Simulation summary

Q: What does optB88-vdW give for Rb2InGaAs2O in Cm?
A: The E_mix (ref. Rb₂In₂As₂O and Rb₂Ga₂As₂O, both C2/m) is 7.289 meV per atom.